LiY4Ni3 (I4/mmm) / DFT-r2SCAN / formation energy from the elements -0.21 eV/atom
AlBiCdTe (R3m) / strained cells' levels (r²SCAN, without spin-orbit coupling) / hole deformation potential 2.7 eV
NbPZr (Pnma) / DFT-r2SCAN / bulk modulus 180 GPa
ilmenite-type MnO$_3$Sn / Meep, on r²SCAN with the gap of HSE06 / wire grid polarizer contrast ratio at 248 nm 6.0 dB / transmission of the wire grid at 248 nm 78 %